Calculated properties

## corundum (Al2O3), lanthanum substituting for aluminum next to carbon substituting for aluminum, defect charge +2, electron spin 1/2, point symmetry ~C1
PBEsol on HSE06 geometries results
net spin on all the Al atoms: 0.01 electrons
net spin on all the C atoms: 0.00 electrons
net spin on all the La atoms: 0.05 electrons
net spin on all the O atoms: 0.94 electrons

## amorphous phase of Si2N2O, reaction Si-O + CH3OH → Si-OCH3 + H-O of one molecule with one Si-O bond, one representative site, d(Si–O) = 1.64 Å, ∠Si–O–Si = 114°, attacked Si bound to 1 O + 3 N, leaving O to 2 Si
r²SCAN on r²SCAN+rVV10 geometries results
remark: barely checked against measurements; a learned potential made the glass; probably about 0.2 eV too low, to judge by coupled cluster on molecules; the attacked bond doesn't fully break; a higher saddle may lie on the way
transition-state energy (relative to the free gas and the empty glass): 3.81 eV